{"formula": "amorphous InGaZnO4 (cooled at 270 K/ps)", "case": "Zn atom (bonded to 4 O; 2.83 Å from the defect) at an O vacancy holding one H (charge +1; as H on metal; the missing O was bonded to 2 In and 2 Zn; nearest metals In at 1.9 Å, In at 2.4 Å, Zn at 2.8 Å, Zn at 2.8 Å and Zn at 3.0 Å)", "xc": "r²SCAN", "remark": "such values missed their lab check; a learned potential made the glass; the sign means little, as η is near 1", "⁶⁷Zn quadrupole coupling C_Q (eQV_zz/h) [MHz]": 8.7, "asymmetry ηQ of the quadrupole coupling tensor": 0.92}